gas-phase dissociative electron attachment e⁻ + AcOtBu → (CH3)3COCO + CH3⁻, parent molecule: tert-butyl acetate by ωB97M-V//ωB97X-D3(BJ) (remark: not checked against measurements) => Eth (thermochemical, 0 K) 3.92 eV
gaseous NiHF by ωB97M(2)//PBE0-D3(BJ) => open-shell broken-symmetry singlet energy relative to the triplet 47.7 kJ mol⁻¹